According to optB88-vdW//rev-vdW-DF2, the reaction CH2CH(CH)O* + O* → CHCH(CH)O* + OH* on Ir(211) (remark: not checked against measurements) has a ΔE of reaction with adsorbates at infinite separation of -0.06 eV.
According to rev-vdW-DF2//r²SCAN+rVV10, the reaction H* + Cl* → HCl(g) (recombinative desorption) at the two atoms of one dimer (Si-H and Ge-Cl) on otherwise clean Si(001)-2×1 (2.36 nm² cell) (remark: not checked against measurements) has a reaction energy to the separated products of 2.02 eV.